* bixbyite In2O3, N interstitial (N_i), charge +1, spin 1, about C1 symmetry, nucleus: In with 6 O at 2.09 to 2.36 Å and 1 N at 2.33 Å, 2.33 Å from the atom with the most spin: HSE06 (remark: the isotropic part lacks core polarization) principal ¹¹⁵In hyperfine value (smallest in size) -23.9 MHz, principal ¹¹⁵In hyperfine value (middle in size) -33.9 MHz, principal ¹¹⁵In hyperfine value (largest in size) -36.1 MHz